[r2SCAN+rVV10, Reuss's bound at 300 K] La3MgO in Pm-3m, cubic: Reuss bulk modulus at 300 K by r2SCAN with dispersion forces = 57.2 GPa